[HSE06 ΔSCF on r2SCAN geometries] monoclinic zirconia, complex of a Ca-for-Zr substitution and a Ta-for-Zr substitution, charge -1, atom: Ta with 7 O at 1.86 to 2.26 Å, part of the defect (remark: such values missed their lab check, which had only other elements; the frozen core may make Ta's shifts 10 to 20% too large): ΔE_B(Ta 4f) relative to Ta_Zr (q = +1) = -0.49 eV
[PBEsol ΔSCF on r2SCAN geometries] molybdenite (molybdenum disulfide) [P6_3/mmc, No. 194], complex of a Cl-for-S substitution and a Ta-for-Mo substitution, 2H polytype, at the measured lattice, charge 0, atom: Ta with 5 S at 2.42 to 2.43 Å and 1 Cl at 2.50 Å, part of the defect (remark: such values missed their lab check, which had only other elements; the frozen core may make Ta's shifts 10 to 20% too large): ΔE_B(Ta 4f) relative to Ta_Mo (q = -1) = 0.65 eV